[r2SCAN+rVV10 with independent particles and HSE06's gap, where absorption reaches 1 per μm] InI (Pm-3m) (remark: by direct transitions alone, 0.44 eV above the indirect gap): photon energy at which absorption reaches 1 per μm = 1.61 eV